Computed values

ωB97M-V/SMD//B3LYP-D4 gives the aqueous cleavage of the Si-O bond of Si(OH)2(O⁻)-OSiH3 (a cluster model of SiO2 in an alkali) by HF with H3O⁺ (3 further explicit waters, etchant at 1 mol/L, its parts already together, associative path) (remark: this method missed its lab check) an electronic energy of the reactant complex relative to the separated reactants of -142.2 kJ/mol, an electronic energy of the first transition state relative to the separated reactants (Si-F forms) of -116.8 kJ/mol, an electronic energy of the first intermediate relative to the separated reactants (adduct) of -138.5 kJ/mol, an electronic energy of the second transition state relative to the separated reactants (H transfer) of -125.2 kJ/mol, an electronic energy of the second intermediate relative to the separated reactants (adduct) of -132.0 kJ/mol and an electronic energy of the third transition state relative to the separated reactants (Si-O breaks) of -131.0 kJ/mol.
ωB97X-D3(BJ) predicts that gaseous FeO(OH)2 (name: dihydroxooxoiron) has a zero-point energy of 0.807 eV, a lowest harmonic wavenumber of 154 cm-1 and a highest harmonic wavenumber of 3916 cm-1.
HSE06-D3(BJ)//r2SCAN+rVV10 predicts that Hf(NO3)4 adsorbed on a full inhibitor layer of acetic acid (bound by AcOH + NH2* → C2H3O2* + NH3; 4.3 per nm²) on amorphous Si$_{3}$N$_{4}$ surface with 4.3 NH$_{2}$ nm⁻² and 4.3 NH nm⁻² (1.16 nm² cell) (remark: not checked against measurements; one patch of a glass that a learned potential made; the slab has a lower form) has a molecular adsorption energy (negative if bound) of -1.16 eV.
r2SCAN on r2SCAN+rVV10 geometries predicts that the reaction Si-O + HF → Si-F + H-O of one molecule with one Si-O bond in low-density a-SiO$_{2}$ (lowest found in a search over such bonds) (remark: the same calculation in r2SCAN+rVV10 missed its lab check on reaction energies; the glass is a bond-switching model) has a reaction energy (from the free gas and the empty glass, negative if favourable) of -0.82 eV.
ωB97M-V/C-PCM//B3LYP-D4 with no outer waters gives the aqueous half-reaction [TeOF5]⁻ + 2 H⁺ + 2 e⁻ ⇌ [TeF5]⁻ + H2O (remark: the same calculation in ωB97M-V/SMD missed its lab check) a standard reduction potential vs SHE of 1.32 V.
optB86b-vdW on r2SCAN geometries predicts that Hf impurity in Ru [P6$_{3}$/mmc] (remark: the same calculation in r2SCAN missed its lab check on differences between solutes) has an equilibrium activation energy of diffusion by vacancies, from its most stable site of 4.79 eV.
r2SCAN-D4//ωB97X-D3(BJ) predicts that neutral THF loss from gaseous BCl$_{3}$(thf) upon electron attachment to give BCl$_{3}$⁻ (thf: tetrahydrofuran) (remark: not checked against measurements) has a thermochemical threshold energy at 0 K of 0.03 eV.
r2SCAN+rVV10 gives MoO2Cl2 adsorbed on bare NiAl(110) (0.92 nm² cell) (remark: not checked against measurements; a structure isn't fully relaxed) a molecular adsorption energy (negative if bound) of -2.68 eV.
PBEsol (partly with r2SCAN force constants) + T-matrix and Boltzmann transport predicts that Zr$_{B}$ in BN [F-43m] (charge +1, no free-carrier scattering, 1e20 defects/cm³) (remark: the same calculation in r2SCAN missed its lab check on dopants that give free carriers; the defect's scattering is probably a little low; from a small supercell, whose images affect the defect strongly) has a lattice thermal conductivity at 300 K (free paths limited by boundaries to 20 nm) of 55.8 W/(m K), a lattice thermal conductivity at 300 K (free paths limited by boundaries to 100 nm) of 130 W/(m K) and a lattice thermal conductivity at 300 K (free paths limited by boundaries to 1000 nm) of 205 W/(m K).
r²SCAN predicts that Al on Ge's site in α-quartz GeO2 [P3121] (in its lowest form at each charge) (remark: not checked against measurements) has a relaxation volume (charge -1, Fermi level at the valence band top) of 3.4 Å³, a relaxation volume (charge -1, Fermi level at the conduction band bottom) of -3.3 Å³, a slope of the formation energy with tensile biaxial strain in the (001) plane (charge -1, Fermi level at the valence band top) of -26 meV/%, a slope of the formation energy with tensile strain under uniaxial stress along [100] (charge -1, Fermi level at the valence band top, minimum over orientations) of -13 meV/% and a slope of the formation energy with tensile strain under uniaxial stress along [100] (charge -1, Fermi level at the valence band top, maximum over orientations) of -1 meV/%.
LDA on PBEsol geometries gives a-Ni$_{3}$Si (melt-quenched) (remark: one sample is partly crystalline; a learned potential made the glass) a density of states at the Fermi level of 0.71 states/(eV atom) and an energy above the Pm-3m crystal of 0.148 eV/atom.
r2SCAN ΔSCF on r2SCAN+rVV10 geometries predicts that a C atom (in C3H9Si; bonded to 3 H and Si; one of 3 alike) of the adsorbed product of the step SiMe3(NMe2) → SiMe3* + NMe2* on pristine GaAs(110) (coverage 0.74 per nm²) (remark: its lab check passed, but had no case like this; the product may have lower forms) has a core-level C 1s binding energy (from the vacuum level of the adsorbate-free surface, calibrated to one measured line) of 288.98 eV.
r2SCAN+rVV10 gives Mo$_{In}$ in zinc-blende AsIn [F-43m] a distance from the Mo atom to its nearest neighbour, As (charge +1) of 2.49 Å and a displacement of the Mo atom from the lattice site (charge +1) of 0.07 Å.
transition-state theory on r2SCAN+rVV10 predicts that the reaction O-H* + Ru(C6H6)(chd) → O-Ru(C6H6)(chd·H)* (Ru(C6H6)(chd) = (benzene)(1,3-cyclohexadiene)ruthenium) on amorphous Al$_{2}$O$_{3}$ with 7.2×10¹⁴ OH/cm² (1.11 nm² cell, gas at 10 Pa) (remark: this method missed its lab check on sticking probabilities; a lower path may exist; one patch of a glass that a learned potential made; other bonds change too; the slab has a lower form) has a log10 of the reverse rate constant in s⁻¹ (250 °C) of 5.8.
r2SCAN+rVV10 + transition-state theory with a kT/h prefactor predicts that an O vacancy near the interface of SiO2 on Si(001) (model 2) (1.4 Å into the amorphous SiO2 from interface 1, total charge 0, reaction: Si-Si + H2O → Si-OH + H-Si) (remark: one path at one site in one model; the reactants have a lower arrangement; not checked against measurements) has a log10 of the zero-point-corrected forward rate per second (at 125 °C) of -3.2 and a log10 of the zero-point-corrected forward rate per second (at 400 °C) of 3.6.
rev-vdW-DF2 gives the reaction cyclo[CH2CH2CH2CHCH2CH2CHCH]* → cod* + H* on Cu(111) (cod: 1,5-cyclooctadiene) (remark: not checked against measurements) a reaction energy (each species adsorbed separately) of -0.11 eV.